harmonic transition-state theory on r2SCAN+rVV10//rev-vdW-DF2 gives the elementary step CH<sub>2</sub>C(O)NC* + O* → CHC(O)NC* + OH* on Ru(10-15) (remark: the same calculation in rev-vdW-DF2 missed its lab check on barriers) a log10 of the forward rate constant in s⁻¹ (200 °C, per site at unit coverages) of -2.8, a log10 of the forward rate constant in s⁻¹ (300 °C, per site at unit coverages) of 0.0, a log10 of the forward rate constant in s⁻¹ (400 °C, per site at unit coverages) of 1.9 and a log10 of the backward rate constant in s⁻¹ (300 °C, per site at unit coverages) of 4.3.
harmonic transition-state theory on r2SCAN+rVV10//rev-vdW-DF2 predicts that the elementary step CH<sub>2</sub>CC(O)CCHCHC* + O* → CHCC(O)CCHCHC* + OH* on Ir(111) (remark: the same calculation in rev-vdW-DF2 missed its lab check on barriers; close to its periodic image, so may depend on the cell's size; a much lower path may exist) has a log10 of the forward rate constant in s⁻¹ (200 °C, per site at unit coverages) of -1.0, a log10 of the forward rate constant in s⁻¹ (300 °C, per site at unit coverages) of 1.5, a log10 of the forward rate constant in s⁻¹ (400 °C, per site at unit coverages) of 3.3 and a log10 of the backward rate constant in s⁻¹ (300 °C, per site at unit coverages) of 1.4.
harmonic transition-state theory on RPBE//rev-vdW-DF2 gives O–Si bond scission in adsorbed SiO on Mo(110) with an O precoverage of 10.7 × 10^14 cm⁻² (1.12 nm² cell) (remark: the layer has a lower arrangement that the search missed; the saddle has no imaginary mode on a rigid slab; the layer rearranges into a higher form than its reference, and a lower one may exist) a log10 of the forward rate constant in s⁻¹ (200 °C) of 4.0, a log10 of the forward rate constant in s⁻¹ (300 °C) of 5.5, a log10 of the forward rate constant in s⁻¹ (400 °C) of 6.6 and a log10 of the backward rate constant in s⁻¹ (300 °C, per site at unit coverages) of 2.6.
harmonic transition-state theory on RPBE//rev-vdW-DF2 predicts that the reaction CH2NC(CH3)NC* → CHNC(CH3)NC* + H* on Rh(111) has a log10 of the forward rate constant in s⁻¹ (200 °C) of 9.3, a log10 of the forward rate constant in s⁻¹ (300 °C) of 10.0, a log10 of the forward rate constant in s⁻¹ (400 °C) of 10.4 and a log10 of the backward rate constant in s⁻¹ (300 °C, per site at unit coverages) of 7.1.